Computed values

| crystal | case | theory | remark | spin-spin contribution to the zero-field splitting D [MHz] | magnitude of the zero-field splitting parameter E (spin-spin contribution only) [MHz] |
|---|---|---|---|---|---|
| corundum (Al₂O₃) | C substituting for O next to C substituting for O, charge state 0, total spin 1, approximate point group C1 | HSE | such values missed their lab check; not corrected for spin contamination; values under 150 MHz may be the supercell's | 8277 | 70 |
| cubic diamond (C) | substitutional N next to substitutional Be, charge state +1, S = 1, approximately C_3v symmetry | DD-PBE0 on HSE06 geometries | such values missed their lab check; not corrected for spin contamination | 1984 | 0.00 |